When N_{O}-Va_{O} in baddeleyite (O2Zr) (charge 0, spin 1/2, on the O site with 4 Zr at a mean 2.21 Å and the O site with 3 Zr at a mean 2.09 Å, about C1 symmetry, nucleus: Zr with 6 O at 2.08 to 2.28 Å and 1 N at 2.21 Å, 6.23 Å from the atom with the most spin) is calculated with r2SCAN on HSE06 geometries (remark: hardly checked against measurements for such a metal; the orbital term is left out, and may be large; the isotropic part lacks core polarization; in a test radical the isotropic part was over 25% off the all-electron value), the Zr-91 spin-dipolar hyperfine constant A_dip (A∥ = A_iso + 2A_dip) is -0.94 MHz.

We ran PBEsol on the band of the skeletal bend at C bonded to two C and N (mixed with the bend of CH bonded to two C; the highest in wavenumber of 4 such; one mode per cell) at the reacting site after the step OH* + aniline → NHPh* + H2O on hydroxylated monoclinic HfO2(-111), with 2.3 terminal OH and 2.3 bridging OH per nm² (1.3 nm² cell) (remark: such values missed their lab check in r2SCAN+rVV10; the product may have lower forms) and found that its harmonic wavenumber is 745 cm^-1.

When the Re_{Si} defect in β-N4Si3 (most stable configuration of each charge state) is calculated with HSE06 (remark: the supercell may bias an open shell's anisotropy; not checked against measurements), the ε(+1/0) − E_VBM at ΔV/V = -1.5% (hydrostatic) is 2.183 eV, the ε(+1/0) − E_VBM at ΔV/V = +1.5% (hydrostatic) is 2.150 eV, the (+1/0) charge transition level above the VBM at -2% biaxial strain in the (001) plane is 2.165 eV, the (+1/0) charge transition level above the VBM at +2% biaxial strain in the (001) plane is 2.201 eV, the CTL (+1/0) from the valence band edge at -1% strain, [100] uniaxial loading, most favourable orientation is 2.163 eV and the CTL (+1/0) from the valence band edge at +1% strain, [100] uniaxial loading, most favourable orientation is 2.168 eV.

When H interstitial in amorphous In-Ga-Zn-O (In:Ga:Zn = 4:1:1) (q = -1, H–In = 1.77 Å, nearest O at 2.56 Å from H) is calculated with r²SCAN (remark: a learned potential made the glass; this method's wavenumbers just missed their lab check), the wavenumber of the stiffest harmonic H mode is 1545 cm^-1 and the q_Bader(H) is -0.39 e.

When gaseous BMe2(NHMe) (name: dimethyl(methylamino)borane) is calculated with r2SCAN-D4//ωB97X-D3(BJ) (remark: this method's mean absolute error is over its lab check's limit), the first vertical ionization energy is 9.28 eV.

We ran HISS on missing O atom with N added, near the boundary of amorphous SiO2 on amorphous InGaZnO4 (0.7 Å into the a-InGaZnO4 from interface 2) (remark: one site in one model; the glass itself may hold the carrier; includes a wider rearrangement of the stack; its depth differs with its charge; the same calculation in HSE06 missed its lab check) and found that its thermodynamic charge-state transition energy (+3/+2) measured from the valence band top of amorphous InGaZnO4 is 0.65 eV.

We ran TASK on r2SCAN geometries on the 4H polytype of SiC (P6₃mc) with gallium substituted for 6.25% of its silicon atoms (3.0×10²¹ dopants per cm³) (ordered array of neutral impurities on hexagonal (h) sites, 4 nearest-neighbor C, pure host's r2SCAN lattice, local symmetry 3m, spin-orbit coupling neglected) (remark: not checked against measurements; another form is close in energy, and other methods may prefer it; its carriers are neither clearly free nor bound) and found that its EC(doped) − EC(undoped) with the host cores aligned is 0.215 eV, its spectral weight retained by the conduction band edge is 96 % and its percentage contribution of gallium to the conduction band minimum (CBM) is 2.4 %.

When HNMe2 adsorbed on amorphous SiO2 with 4.1 Si-CH3 per nm² (molecular adsorbate, areal density 0.69 nm⁻²) is calculated with r2SCAN+rVV10 (remark: one small patch, and a learned potential made the glass), the deformation energy of the surface is 0.02 eV, the E_def(adsorbate) is 0.01 eV, the interaction energy between the distorted adsorbate and distorted surface is -0.54 eV and the nonlocal correlation contribution to the adsorption energy (dispersion) is -0.30 eV.